With LAK on r²SCAN geometries, we obtain for an In atom (bonded to 6 O at 2.09 to 2.36 Å) (the higher in coupling of 2 such) in amorphous In₂O₃ (a-In₂O₃) (defect-free, quenched sample 5) (remark: such values missed their lab check, which had only other elements; a learned potential made the glass) a ¹¹⁵In nuclear quadrupole coupling constant (C_Q) of 182 MHz.
Calculations on the 12 Ga atoms in amorphous Ga-Zn-O with Ga:Zn = 1:5 (defect-free, quenched sample 6) with r2SCAN meta-GGA (remark: not checked against measurements; a learned potential made the glass) yield a σ of the initial-state Ga 1s CLS over atoms of 0.24 eV, a minimum minus mean Ga 1s binding energy in the initial-state approximation of -0.56 eV and a highest Ga 1s binding energy shift from the atoms' average in the initial-state approximation of 0.46 eV.
With r²SCAN+rVV10, we obtain for polar orthorhombic Hf₀.₅Zr₀.₅O₂ with both Si substitution (6.25% of cation sites) and uncompensated O-site vacancies (1.56% of O sites) (stress-free, one quasi-random Hf15Zr15Si2O63 cell, uniform polarization reversal through the tetragonal structure) (remark: the tetragonal structure is distorted) an average anion displacement relative to the cations of 0.454 Å and an effective anion charge averaged over the switching path of -2.01 e.
Calculations on the band of the O-H stretch of OH bonded to Hf and Ti (one mode per cell) at the reacting site after the step Hf-O-H* + TiCl4 → Hf-O-TiCl3* + HCl (earlier: HfCl4 binds at O-H and loses Cl as HCl, then H2O replaces the grafted group's Cl with OH, releasing HCl (three times)) on α-cristobalite SiO2(101) with 4.9 single silanols per nm² (1.6 nm² cell) with DFT (PBEsol) (remark: not checked against measurements; the product may have lower forms) yield an infrared band strength per cell for out-of-plane polarisation of 2.4 km/mol.